First-principles data

compound & space group & functional & result \\
\hline
C4H2N2O4 & P212121 & r2SCAN+rVV10 & electron density of states mass 9.0 m_e; effective density of conduction states at 300 K 6.8e+20 per cm³; distance to the next conduction band 0.00 eV; hole mass 5.0 m_e; hole density of states mass 4.2 m_e; effective density of valence states at 300 K 2.1e+20 per cm³ \\
TlHgScBr$_{6}$ & P312, No. 149 & r2SCAN+rVV10 & electron density of states mass 1.4 m_e; effective density of conduction states at 300 K 3.9e+19 per cm³; distance to the next conduction band 0.86 eV; hole mass 1.1 m_e; hole density of states mass 1.7 m_e; effective density of valence states at 300 K 5.7e+19 per cm³ \\
C$_{18}$H$_{15}$BrO$_{3}$ & P2$_{1}$, No. 4 & r2SCAN+rVV10 & electron density of states mass 8.8 m_e; effective density of conduction states at 300 K 6.5e+20 per cm³; distance to the next conduction band 0.00 eV; hole mass 5.2 m_e; hole density of states mass 4.5 m_e; effective density of valence states at 300 K 2.4e+20 per cm³ \\
ordered Rb$_{0.2}$Na$_{0.8}$Br & C2/m, No. 12 & r2SCAN+rVV10 & electron density of states mass 0.34 m_e; effective density of conduction states at 300 K 5e+18 per cm³; distance to the next conduction band 1.85 eV; hole mass 3.3 m_e; hole density of states mass 4.8 m_e; effective density of valence states at 300 K 2.7e+20 per cm³ \\
RbBa(NH$_{2}$)$_{3}$ & C2/c, No. 15 & DFT-r2SCAN & electron density of states mass 0.47 m_e; effective density of conduction states at 300 K 8e+18 per cm³; distance to the next conduction band 1.79 eV; hole mass 5.1 m_e; hole density of states mass 6.3 m_e; effective density of valence states at 300 K 3.9e+20 per cm³ \\
Cs$_{2}$PaI$_{2}$Cl$_{4}$ & I4/mmm, No. 139 & r2SCAN+rVV10 & electron density of states mass 8.6 m_e; effective density of conduction states at 300 K 6.4e+20 per cm³; distance to the next conduction band of its spin 0.01 eV; distance to the conduction bottom of the other spin 0.47 eV; hole density of states mass 22 m_e; effective density of valence states at 300 K 2.6e+21 per cm³ \\
Fr$_{2}$CdFe(CN)$_{6}$ & Fm$\bar{3}$m, No. 225 & DFT-r2SCAN & electron density of states mass 0.58 m_e; effective density of conduction states at 300 K 1.1e+19 per cm³; distance to the next conduction band 0.13 eV; hole mass 4.8 m_e; hole density of states mass 15 m_e; effective density of valence states at 300 K 1.5e+21 per cm³ \\
Ba$_{4}$FeRe$_{2}$O$_{12}$ & C2/m, No. 12 & r2SCAN+U & electron density of states mass 4.0 m_e; effective density of conduction states at 300 K 2e+20 per cm³; distance to the next conduction band of its spin 0.10 eV; hole density of states mass 20 m_e; effective density of valence states at 300 K 2.3e+21 per cm³; distance to the next valence band of its spin 1.21 eV \\